DFT results

diamond cubic Si (Fd-3m), Ga on Si's site next to interstitial C, charge 0, spin 1/2, about C2v symmetry, nucleus: Si with 4 Si at 2.36 to 2.37 Å, 4.95 Å from the atom with the most spin, mean of 4 alike / DFT-HSE06 (remark: the isotropic part lacks core polarization) / isotropic ²⁹Si hyperfine parameter A_iso: -4.85 MHz / axial spin-dipolar term b of the ²⁹Si A-tensor (A∥ = a_iso + 2b): -0.21 MHz
4H-SiC (P63mc), Al on Si's site next to a vacancy of C, 4H polytype, charge 0, spin 1/2, on the hexagonal site of C and the quasi-cubic site of Si, about Cs symmetry, nucleus: Si with 3 C at 1.87 to 1.90 Å, 3.22 Å from the atom with the most spin, mean of 2 alike / r2SCAN on HSE06 geometries (remark: the isotropic part lacks core polarization) / isotropic ²⁹Si hyperfine parameter A_iso: -81.8 MHz / axial spin-dipolar term b of the ²⁹Si A-tensor (A∥ = a_iso + 2b): -10.7 MHz
alpha-quartz silica (P3221, #154), substitutional Zn impurity at the Si site (ZnSi), charge -1, spin 1/2, about C2 symmetry, nucleus: Si with 4 O at 1.58 to 1.63 Å, 1.58 Å from the atom with the most spin, mean of 2 alike / r2SCAN on HSE06 geometries (remark: the isotropic part lacks core polarization) / isotropic ²⁹Si hyperfine parameter A_iso: 10.9 MHz / axial spin-dipolar term b of the ²⁹Si A-tensor (A∥ = a_iso + 2b): -0.65 MHz
beta-Si3N4 (P63/m), interstitial Ta, charge +3, spin 1, about S6 symmetry, nucleus: Si with 4 N at 1.71 to 1.80 Å, 3.48 Å from the atom with the most spin, mean of 6 alike / PBEsol on HSE06 geometries (remark: the isotropic part lacks core polarization) / isotropic ²⁹Si hyperfine parameter A_iso: -10.1 MHz / axial spin-dipolar term b of the ²⁹Si A-tensor (A∥ = a_iso + 2b): -0.65 MHz